Formula & Method & Distance to the nearest Se atom (at its lowest site) [Å] & Height above the clean surface's outermost atom (at its lowest site) [Å] & Bader charge (at its lowest site) [e] & Magnitude of its Hirshfeld spin moment (at its lowest site) [μB] \\
\hline
Mo/ML-WSe2 (single adatom) at 1.5% biaxial tension & r²SCAN+rVV10 & 2.82 & 2.05 & 0.36 & 4.96 \\
isolated H adatom on a 1T-PtSe2 monolayer & r²SCAN+rVV10 & 1.61 & -0.03 & 0.00 & 0.02 \\